First-principles data

At the PBE+D3(BJ) level, a sheet of GeSSe (space group P3m1) (1 layer) shows a cleavage energy of 0.37 J/m2. At the PBE+SOC level, the (11-20) surface of TaNbC2 (space group P-6m2) (slab thickness = 7.4 Å) shows a calculated band gap of 0.00 eV. At the r²SCAN level, F_i⁰ in MgZnO2 (space group P4/mmm) (32-atom supercell) shows a net spin moment of the cell of 1 μB and a largest spin moment on one atom of 0.624 μB. At the LDA level, Bi_Pt (next to 1 S, 3 Se and 2 Te) in Pt5S5Se3Te2 (space group Cm) (10% Bi doping) shows a density of states within about 0.4 eV of the Fermi level of 0.281 states/eV per atom. According to HSE06@PBE, a 2D slab of GaS has a calculated band gap of 3.22 eV. According to PET-OMAD-S (machine-learned potential), AlB2P2As (space group P3m1) has a bulk modulus of 112 GPa. At the vdW-DF level, Va_Si⁰ (next to 2 C) in CSi3 (space group P-4m2) (32-atom supercell) shows a density of states within about 0.4 eV of the Fermi level of 0.198 states/eV per atom. According to GGA-PBE, Va_Ta⁰ in TaWCo3Cu (space group R3m) (24-atom supercell) has a density of states within about 0.4 eV of the Fermi level of 1.245 states/eV per atom. According to PBEsol+D3(BJ), the (110) surface of AgAlTe2 (space group I-42d) (6.6 Å film) has an ionization potential of 5.29 eV. According to rev-vdW-DF2, a 2D slab of Hf3ZrSe8 (space group C2/m) (1-layer slab) has a calculated band gap of 0.53 eV. At the AM05 level, the (10-10) surface of NiCuSb2 (space group P-3m1) (slab thickness = 14.0 Å) shows a density of states within about 0.2 eV of the Fermi level of 0.442 states/eV per atom. According to r²SCAN, a 2D slab of vulcanite CuTe (space group Pmmn) (1-layer slab) has a work function of 4.66 eV.